First-principles data

a-HfO2 with a surface OH coverage of 6.7 per nm², reaction TiCl4 → TiCl3* + Cl*, 1.19 nm² cell
functional: optB88-vdW//r2SCAN+rVV10
remark: r2SCAN+rVV10 missed its lab check on barriers; a lower path may exist; a proton moves first, over the path's highest saddle; one patch of a glass that a learned potential made; other bonds change too
transition-state energy (relative to the separated reactants, after a proton's move): -1.37 eV

hydroxylated (0001) surface of α-Al2O3 with a bridging OH density of 15.3 nm⁻², reaction O-H* + Si2Cl6 → O-Si(SiCl3)Cl2* + HCl (first ligand exchange; SiCl3 = trichlorosilyl), 1.37 nm² cell
functional: rev-vdW-DF2//r2SCAN+rVV10
remark: r2SCAN+rVV10 missed its lab check on barriers
ΔE‡ measured from the infinitely separated reactants: 0.20 eV

Ru (0001), bare, reaction Hf(NMe2)4 → C8H23HfN4* + H* (by C-H scission; Hf(NMe2)4 = tetrakis(dimethylamido)hafnium) at a full inhibitor layer of pivalic acid (bound by tBuCOOH → C5H9O2* + ½ H2; 3.8 per nm²), less one molecule per cell,, 1.57 nm² cell
functional: optB88-vdW//r2SCAN+rVV10
remark: not checked against measurements; the inhibitors move aside, over an unknown barrier
transition-state level, with the zero of energy at the separated reactants: -0.41 eV
barrier height measured from the adsorbed state: 0.86 eV
increase in TS energy caused by the inhibitor, relative to the uninhibited surface, each at its best site: 2.32 eV
reaction energy to the adsorbed products, relative to the separated reactants: -0.62 eV

bare W(110), reaction Hf(OtBu)4 → C16H35HfO4* + H* (by C-H scission; Hf(OtBu)4 = tetrakis(tert-butoxo)hafnium) at a full inhibitor layer of butylphosphonic acid (bound by BuPO3H2 → PC4H10O3* + ½ H2; 5.4 per nm²), 1.48 nm² cell
functional: r2SCAN+rVV10
remark: not checked against measurements; a surface atom is drawn up, over an unknown barrier; from a constrained structure, not a true saddle
transition-state level, with the zero of energy at the separated reactants: 7.28 eV
barrier height measured from the adsorbed state: 8.16 eV
increase in TS energy caused by the inhibitor, relative to the uninhibited surface, each at its best site: 10.19 eV

a-SiO2 with a surface OH coverage of 4.1 per nm², reaction O-H* + Ru(acac)2(CO)2 → O-Ru(acac)(CO)2* + Hacac (Ru(acac)2(CO)2 = bis(acetylacetonato)dicarbonylruthenium) at a full inhibitor layer of (dimethylamino)trimethylsilane (bound by SiMe3(NMe2) + H* → SiC3H9* + C2H7N; 2.8 per nm²), less one molecule per cell,, 1.45 nm² cell
functional: r2SCAN+rVV10
remark: not checked against measurements; one patch of a glass that a learned potential made; the slab has a lower form; the top may be a constrained point on the way into the layer
transition-state level, with the zero of energy at the separated reactants: 0.79 eV
increase in TS energy caused by the inhibitor, relative to the uninhibited surface, each at its best site: 1.00 eV

a-TiO2 with a surface OH coverage of 4.1 per nm², reaction O-[C3H9Si]* + Ru(EtCp)2 → O-Ru(EtCp)* + [C3H9Si]EtCp (Ru(EtCp)2 = bis(ethylcyclopentadienyl)ruthenium) at a full inhibitor layer of (dimethylamino)trimethylsilane (bound by SiMe3(NMe2) + H* → SiC3H9* + C2H7N; 3.4 per nm²), less one molecule per cell,, 1.46 nm² cell
functional: rev-vdW-DF2//r2SCAN+rVV10
remark: not checked against measurements; one patch of a glass that a learned potential made
transition-state level, with the zero of energy at the separated reactants: 3.26 eV
barrier height measured from the adsorbed state: 4.15 eV
reaction energy to the adsorbed products, relative to the separated reactants: 2.28 eV
energy of the separated products relative to the separated reactants: 2.68 eV

Mo (110), bare, reaction Mo(NtBu)2(NMe2)2 → Mo(NtBu)2(NMe2)* + NMe2* (Mo(NtBu)2(NMe2)2 = bis(tert-butylimido)bis(dimethylamido)molybdenum) at a full inhibitor layer of pyridine (bound by pyridine → C5H4N* + ½ H2; 4.6 per nm²), 1.54 nm² cell
functional: rev-vdW-DF2//r2SCAN+rVV10
remark: not checked against measurements; from a constrained structure, not a true saddle
transition-state level, with the zero of energy at the separated reactants: 3.94 eV
barrier height measured from the adsorbed state: 4.60 eV
increase in TS energy caused by the inhibitor, relative to the uninhibited surface, each at its best site: 7.96 eV

non-crystalline Si3N4 with 4.3 surface NH2 and 4.3 surface NH per square nanometer, reaction N-[C2H6ClSi]* + MoO2Cl2 → N-MoOCl2(O[C2H6ClSi])* at a full inhibitor layer of dichlorodimethylsilane (bound by SiMe2Cl2 + H* → SiC2H6Cl* + HCl; 2.6 per nm²), 1.16 nm² cell
functional: r2SCAN+rVV10
remark: not checked against measurements; an unconfirmed saddle; its edge-sharing tetrahedra may be unusually reactive; one patch of a glass that a learned potential made; the slab has a lower form
transition-state level, with the zero of energy at the separated reactants: 1.44 eV
barrier height measured from the adsorbed state: 2.26 eV